When low-density amorphous InGaZnO4 (mass density 5.24 g/cm³) containing an H_i defect is calculated with r²SCAN (remark: a learned potential made the glass; not checked against measurements; in r2SCAN it would probably ionise first at some sites), the site-to-site variation (standard deviation) of the lowest single-step migration energy, H moving among metals at charge -1 is 0.26 eV.